At the PBEsol level, the (110) face of rhodium nickel germanide (Rh2NiGe) [Fm-3m, #225] (4.2 Å film) shows an electronic DOS in a window of about ±0.2 eV centered on the Fermi energy of 1.414 states/eV per atom and a maximum local spin moment of 0.792 Bohr magnetons. At the r²SCAN level, the (10-10) face of Pt3Cu intermetallic [R-3m, #166] (3.9 Å film) shows an electronic DOS in a window of about ±0.2 eV centered on the Fermi energy of 1.231 states/eV per atom. According to r²SCAN, the (110) face of BaLa3 intermetallic [P4/mmm, #123] (13.1 Å film) has an electronic DOS in a window of about ±0.2 eV centered on the Fermi energy of 1.713 states/eV per atom. According to r²SCAN, the (101) surface of Sc2Cu2Bi [P4/mbm] (8.4 Å film) has an electronic DOS in a window of about ±0.2 eV centered on the Fermi energy of 0.591 states/eV per atom.